Calculated properties

According to r2SCAN+rVV10, Nb_5 cluster on monolayer MoTe2 (lowest-lying isomer found, unreacted with the support) (remark: this method missed its lab check) has a formation energy per atom relative to the bulk metal of 2.54 eV and an average energy per atom needed to remove all atoms of the cluster from the surface to vacuum as free atoms of 4.22 eV.